Within HISS, interstitial N2 in amorphous In-Ga-O (In:Ga = 1:5) (remark: a learned potential made the glass; not checked against measurements; a lower hop is often missed; one hop doesn't show how mobile it is) is found to have a spread (1σ) over sites adjacent to voids in the lowest barrier for an elementary N2 diffusion step at charge 0 of 0.78 eV.
interstitial N2 in amorphous In-Ga-O (In:Ga = 1:1) was studied in HSE06 (remark: a learned potential made the glass; not checked against measurements; a lower hop is often missed; one hop doesn't show how mobile it is), where its spread (1σ) over sites adjacent to voids in the lowest barrier for an elementary N2 diffusion step at charge 0 equals 1.03 eV.
Within HISS, interstitial N2 in amorphous Ga-Zn-O (Ga:Zn = 1:5) (remark: a learned potential made the glass; not checked against measurements; a lower hop is often missed; one hop doesn't show how mobile it is) is found to have a spread (1σ) over sites adjacent to voids in the lowest barrier for an elementary N2 diffusion step at charge 0 of 0.56 eV.
interstitial N2 in amorphous Ga-Zn-O (Ga:Zn = 5:1) was studied in HISS (remark: a learned potential made the glass; not checked against measurements; a lower hop is often missed; one hop doesn't show how mobile it is), where its spread (1σ) over sites adjacent to voids in the lowest barrier for an elementary N2 diffusion step at charge 0 equals 0.81 eV.